Calculated properties

AsLa$_5$Pb$_2$ in Pbam, no. 55, (221) slab | r²SCAN+rVV10 (remark: perhaps lowered by a distortion) | specific surface energy: 0.94 J m⁻²
Cs$_6$K$_7$ in P6$_3$/mmc, no. 194, (11$\bar{2}$2) slab | r²SCAN+rVV10 | specific surface energy: 0.13 J m⁻²
CaMg3Zn12Te16 in I-4m2, (100) surface | r2SCAN | specific surface energy: 0.31 J m⁻²
AgCu16Hg8Si7Te24S8 in Cm, (11-2) surface | r²SCAN+rVV10 | specific surface energy: 0.48 J m⁻²
Ge$_3$V$_5$ in I4/mcm, no. 140, (001) slab | r2SCAN | specific surface energy: 1.80 J m⁻²
Fe$_4$O$_9$Ti$_2$ in Cc, no. 9, (110) slab | r2SCAN | specific surface energy: 1.16 J m⁻²
TcFe4 in Fmmm, (012) surface | r2SCAN | specific surface energy: 2.63 J m⁻²
TaSb7F40 in P-1, (-111) surface | r²SCAN+rVV10 | specific surface energy: 0.14 J m⁻²
CdCu$_2$S$_3$SiTe in Cm, no. 8, (110) slab | r2SCAN | specific surface energy: 0.45 J m⁻²
GaTi$_6$Zn in P$\bar{6}$m2, no. 187, (30$\bar{3}$1) slab | r2SCAN | specific surface energy: 1.92 J m⁻²
ordered CuIn$_{0.5}$Al$_{0.5}$SeS in P1, no. 1, (10$\bar{1}$) slab | r2SCAN | specific surface energy: 0.50 J m⁻²
B$_4$Sc in P4/mbm, no. 127, (111) slab | r2SCAN | specific surface energy: 1.79 J m⁻²
AlCaMg$_{11}$ in C2/m, no. 12, (111) slab | r2SCAN | specific surface energy: 0.79 J m⁻²
SnTe$_5$ in P2/m, no. 10, (11$\bar{1}$) slab | r2SCAN | specific surface energy: 0.17 J m⁻²
YCu4Al in Cmmm, (221) surface | r2SCAN | specific surface energy: 1.62 J m⁻²
CoGeV in Pnma, no. 62, (101) slab | r2SCAN | specific surface energy: 1.99 J m⁻²
Au$_2$Bi$_4$Sr in P4$_2$/mnm, no. 136, (100) slab | r²SCAN+rVV10 | specific surface energy: 0.47 J m⁻²
GeMgRu in Pnma, no. 62, (001) slab | r²SCAN+rVV10 | specific surface energy: 1.63 J m⁻²
I$_2$Se$_2$V in C2/m, no. 12, (11$\bar{1}$) slab | r²SCAN+D4 | specific surface energy: 0.16 J m⁻²
SiZr$_2$ in I4/mcm, no. 140, (321) slab | r²SCAN+rVV10 | specific surface energy: 2.45 J m⁻²
CsI$_7$ in Cmcm, no. 63, (110) slab | r²SCAN+rVV10 | specific surface energy: 0.09 J m⁻²
Mg$_3$NiRh$_2$ in Cmmm, no. 65, (010) slab, spin-unpolarized | r2SCAN | specific surface energy: 1.64 J m⁻²
GaW$_{31}$ in Fm$\bar{3}$m, no. 225, (331) slab | r2SCAN | specific surface energy: 3.68 J m⁻²
Cu$_5$InSc$_{12}$ in Immm, no. 71, (011) slab | r2SCAN | specific surface energy: 1.42 J m⁻²
Al$_2$Ca$_2$O$_9$Sn$_2$ in Pbcn, no. 60, (104) slab | r2SCAN | specific surface energy: 1.53 J m⁻²
Al$_2$Hf$_3$N in P4$_1$32, no. 213, (210) slab | r2SCAN | specific surface energy: 2.10 J m⁻²
Ge$_2$Ni$_2$U in I4/mmm, no. 139, (105) slab | r2SCAN | specific surface energy: 1.38 J m⁻²
Ca$_2$HfO$_4$ in Pbca, no. 61, (110) slab | r2SCAN | specific surface energy: 1.30 J m⁻²
CsGaS3 in P21/c, (120) surface | r2SCAN | specific surface energy: 0.17 J m⁻²
Au$_2$O$_8$Sr$_5$ in I4/mmm, no. 139, (112) slab | r2SCAN | specific surface energy: 0.95 J m⁻²
Au$_3$CaSn$_2$ in Pnma, no. 62, (301) slab | r2SCAN | specific surface energy: 0.64 J m⁻²
Cu2CdSnTe2S2 in Fmm2, (011) surface | r2SCAN | specific surface energy: 0.32 J m⁻²